With HSE06, we obtain for Na4AlInI6 [C2/m] (remark: doubtful: it includes the strain energy of another functional's geometry) a mixing energy relative to Na2AlI3 and Na2InI3 in the Immm structure of 0.707 meV per atom.